{"compound": "Al3CuPtTi(010) slab", "space_group": "Amm2", "system": "7.4 Å thick", "method": "DFT (r2SCAN)", "remark": "doubtful: it includes the strain energy of another functional's geometry", "surface energy γ [J m-2]": 1.9}